Calculated properties

## ordered In0.25Al0.75As (P-43m), gadolinium dopant on an aluminum site (Gd_Al), an ordered alloy
HSE06 results
Gd–As nearest-neighbour bond length for charge 0: 2.77 angstrom
off-centre displacement of the Gd atom at charge 0: 0.04 angstrom